According to r2SCAN+rVV10, the (011̄5) surface of palmierite-type Ba₃Nb₂O₈ in R3̄m, No. 166 has an IP of 6.3 eV.
According to r2SCAN, the (110) surface of Nb₃Al₂ in P4/mbm, No. 127 has a γ_surf of 2.6 J m-2.
According to r2SCAN, TiAsTe in Immm, No. 71 has an Allen-Dynes logarithmic average frequency ωln calculated with the r2SCAN functional of 18.5 meV and a λep⟨(ħω)²⟩ with the r²SCAN functional of 58 meV².
At the HSE06 level, ZnMn₂Ti₃(PO₄)₆ in R3, No. 146 shows a formation energy per atom of -2.5 eV atom⁻¹.
According to r2SCAN+U, Ba2V3O9 in P21 has a formation energy per atom of -2.9 eV atom⁻¹.
According to r2SCAN, TmPd₅As in P4/mmm, No. 123 has a bulk modulus B of 152 GPa.
At the r2SCAN level, LiFe6Ge4 in R-3m shows a maximum magnetic moment on an individual atom of 2.58 Bohr magnetons, a Js of 0.00 T, an abs(P(EF)) of 0.00 % and an energetic preference for ferromagnetism over the lowest-lying alternative ordering of -30 meV per magnetic atom.
At the r2SCAN level, the (103) surface of Ba₂TeF₂ in I4/mmm, No. 139 shows a γ_surf of 0.4 J m-2.
At the r2SCAN level, CaNi₂As₂ in I4/mmm, No. 139 shows a ρ of 6.25 g/cm^3, a signed distance to the hull of all other phases (positive above) of -20 meV/atom, an E_coh of 4.15 eV atom⁻¹ and an electronic density of states at the Fermi level N(EF) of 0.46 per eV per atom.
At the a photovoltaic cell's simulation (drift-diffusion, with HSE06's gap and AMSET on r2SCAN's bands) level, SnP2Se6 in R3 shows a PCE under solar illumination of 12.12 %, a FF (solar illumination) of 75 %, a short-circuit current density Jsc normalized to solar irradiance of 251 mA/W and an open-circuit voltage under solar illumination of 0.64 V.
At the r2SCAN level, the (100) surface of EuCoGe₃ in I4mm, No. 107 shows an electron work function of 3.9 eV.
At the PBEsol level, the (101̄3) surface of Ti₃NbAl₂ in P3̄m1, No. 164 shows an electron work function of 4.1 eV.